First-principles data

Compound, Space group, System, Functional, Remark, Result
β-BW, "Cmcm, orthorhombic", "Ti_W center, substitution level 1/14", r2SCAN+SOC, doubtful: it includes the strain energy of another functional's geometry, substitution energy -2.23 eV
AsGe3La8Te4, "R-3m, rhombohedral", -, r²SCAN, -, lattice constant a 8.982 Å; lattice constant c 22.48 Å
Ru3Sc4Si, "P4/mmm, tetragonal", -, TM, -, density of states within about 0.4 eV of the Fermi level 0.544 states/eV per atom
Ti5Zn4Al, P4/mmm, "(110) surface, 5.9 Å film", HSE, -, calculated band gap 0.00 eV